Simulation summary

## NiPd2 (C2/m)
r2SCAN meta-GGA results
magnetisation: 0.45 T
spin polarisation at Fermi level: -61 %

## Sc2Zn3Ga3 (Pmmm)
r2SCAN meta-GGA results
absorption of a small sphere in water (400 to 700 nm): 12 μm²/μm³
absorption of a small sphere in water (700 to 1350 nm): 5.3 μm²/μm³